Simulation summary

B2GP-PLYP-D3(BJ)//ωB97X-D3(BJ) gives gaseous Fe(CO)2(NO)2 (name: dicarbonyldinitrosyliron) (remark: not checked against measurements; not a one-electron transition, so may not be a spectrum's first strong band) an anion vertical detachment energy of 2.67 eV.
ωB97M-V//ωB97X-D3(BJ) predicts that gaseous Zr(SH)2 (name: bis(sulfanyl)zirconium) (remark: not checked against measurements) has an anion vertical detachment energy of 1.60 eV.
CCSD(T)//ωB97X-D3(BJ) gives gaseous GeMe3Cl (name: chlorotrimethylgermane) (remark: not checked against measurements; the ion is at best metastable) an anion vertical detachment energy (the anion is in loosely held pieces) of 3.40 eV.
ωB97M-V//ωB97X-D3(BJ) gives gaseous Ni(PMe3) (name: (trimethylphosphine)nickel) (remark: not checked against measurements; an electronic state is unsure) an anion vertical detachment energy (the anion is in loosely held pieces) of 1.13 eV.
ωB97M-V//ωB97X-D3(BJ) predicts that gaseous Zr(NEt2)2 (name: bis(diethylamido)zirconium) (remark: not checked against measurements) has an anion vertical detachment energy of 0.48 eV.
CCSD(T)//ωB97X-D3(BJ) gives gaseous RuOBr2 (name: dibromooxoruthenium) (remark: not checked against measurements) an anion vertical detachment energy of 3.15 eV.
CCSD(T)//ωB97X-D3(BJ) predicts that gaseous TaHF2 (name: difluorohydridotantalum) (remark: not checked against measurements) has an anion vertical detachment energy of 1.00 eV.
B2GP-PLYP-D3(BJ)//ωB97X-D3(BJ) predicts that gaseous CuI2 (name: copper diiodide) (remark: not checked against measurements; the double hybrid and the other functionals disagree; an electronic state is unsure; probably a little low, as the bonds to iodine come out too short) has an anion vertical detachment energy of 5.17 eV.
PBE0-D3(BJ)//ωB97X-D3(BJ) predicts that gaseous ZrF2(NMe2)2 (name: bis(dimethylamido)difluorozirconium) (remark: not checked against measurements; the ion is at best metastable) has an anion vertical detachment energy of 1.17 eV.
CCSD(T)//ωB97X-D3(BJ) gives gaseous Ga(Me-amd) (name: (N,N'-dimethylacetamidinato)gallium) (remark: not checked against measurements; the ion is at best metastable) an anion vertical detachment energy (the anion is rearranged) of 0.25 eV.
B2GP-PLYP-D3(BJ)//ωB97X-D3(BJ) gives gaseous RuOCl3 (name: trichlorooxoruthenium) (remark: not checked against measurements; spin-contaminated) an anion vertical detachment energy of 3.86 eV.
PBE0-D3(BJ)//ωB97X-D3(BJ) predicts that gaseous c-Si5H10 (name: cyclopentasilane) (remark: not checked against measurements) has an anion vertical detachment energy of 0.68 eV.